DFT results

Formula	Case	Theory	Remark	Electron affinity (EA) based on the bulk conduction band edge, averaged over the top and bottom surfaces [eV]
unsupported 5-cation-layer HfO₂ (1̄11) slab cleaved from the monoclinic P21/c phase	under +3% biaxial strain, clean surfaces	r²SCAN+rVV10	not checked against measurements; the k-mesh can miss a band edge	2.47
unsupported 8-cation-layer Hf₀.₅Zr₀.₅O₂ (1̄01) slab cleaved from the monoclinic P21/c phase	Hf and Zr on alternate atomic planes, top and bottom surfaces each with 3 × (2 F in place of one O) per 35 Å² cell	r²SCAN+rVV10	not checked against measurements; the k-mesh can miss a band edge	4.16
unsupported 6-cation-layer ZrO₂ (100) slab cleaved from the monoclinic P21/c phase	with 2 NH in place of 2 O per face in a 28 Å² surface unit cell	HSE06 on r²SCAN+rVV10 geometries	not checked against measurements; sensitive to the arrangement of H; the k-mesh can miss a band edge	1.60